Simulation summary

Task: estimate the HSE result for ZnMnS$_{2}$ [I$\bar{4}$2d, #122] (temperature: 300).
Answer: fraction of the scattering of heat-carrying phonons arising from four-phonon (4ph) processes in an HSE06 Boltzmann transport calculation at 300 K 21.3 % and phonon MFP at 50% of cumulative κ$_{L}$ at 300 K from the HSE06 Boltzmann transport equation 308.8 nm

Q: What does r²SCAN give for hexagonal YGaO$_{3}$ [P6$_{3}$cm, #185]?
A: The shear modulus is 80 GPa and the Young's modulus of elasticity is 208 GPa.

Q: What does r²SCAN+rVV10 give for CsIn$_{5}$(TeO$_{3}$)$_{4}$Br$_{8}$ [P1, #1]?
A: The shear modulus is 15 GPa and the Young's modulus of elasticity is 39 GPa.

Q: What does r²SCAN give for Fe3Cu3Zn2 [P4/mmm]?
A: The density ρ is 8.37 g/cc, the energy above the lowest-energy combination of other phases is 61 meV atom⁻¹, the cohesion energy is 3.58 eV atom⁻¹ and the electronic DOS g(E$_{F}$) is 0.43 per eV per atom.

Task: estimate the r²SCAN+rVV10 result for Sn$_{3}$TeSe$_{2}$ [Pnma, #62].
Answer: volume 29 Å³ per atom

Task: estimate the r²SCAN+rVV10 result for MgCd$_{2}$Sb$_{6}$ [I4$_{1}$22, #98].
Answer: magnetic moment 0.0 μB/atom

Task: estimate the phonons at Γ and the response to a field (r²SCAN) result for BiInTe [Pnma] (temperature: 600, bands: hse06, carriers: electrons, doping: 19).
Answer: ε$_{s}$ (AMSET input) 16.5 and polar phonon effective energy ħω_eff 17 meV

Q: What does r²SCAN give for NiTh$_{2}$Te$_{6}$ [Pm, #6]?
A: The magnetic moment is 0.0 μB/atom.